* PH$_3$ on clean Ni(100), 1.04 intact molecules per nm²: r2SCAN+rVV10 (remark: at best metastable, as a reacted form is lower in r2SCAN+rVV10) shortest bond from adsorbate P to surface Ni 2.10 Å, largest change in P-H bond length on adsorption -0.004 Å